Simulation summary

We ran r²SCAN on KNaTaWO6 in R3m and found that its total magnetic moment per atom is 0.0 Bohr magnetons per atom.
We ran r²SCAN on Cs2WO2F4 in C2/c and found that its total magnetic moment per atom is 0.0 Bohr magnetons per atom.
When SbO2 in P42/mnm is calculated with r²SCAN, the total magnetic moment per atom is 0.0 Bohr magnetons per atom.
We ran r2SCAN+rVV10 on α-Bi2O3 and found that its total magnetic moment per atom is 0.0 Bohr magnetons per atom.
When A15 Mo3Ge is calculated with PBEsol, the total magnetic moment per atom is 0.0 Bohr magnetons per atom.
When Sr2Pb in P63/mmc is calculated with HSE06, the total magnetic moment per atom is 0.0 Bohr magnetons per atom.
We ran r²SCAN on NdTiTaO6 in Pna21 (remark: 4f moments left out) and found that its total magnetic moment per atom is 0.0 Bohr magnetons per atom.
We ran r²SCAN on Ir2B in P42/mnm and found that its total magnetic moment per atom is 0.0 Bohr magnetons per atom.
We ran r²SCAN on Dy6MoO12 in P21/c (remark: 4f moments left out) and found that its total magnetic moment per atom is 0.0 Bohr magnetons per atom.
When NaSr2Ta3O9 in P-3c1 is calculated with r²SCAN, the total magnetic moment per atom is 0.0 Bohr magnetons per atom.
We ran r2SCAN+rVV10 on CdZnSb4 in P212121 and found that its total magnetic moment per atom is 0.0 Bohr magnetons per atom.
We ran r²SCAN on CuGe2SbTe4 in R3m and found that its total magnetic moment per atom is 0.0 Bohr magnetons per atom.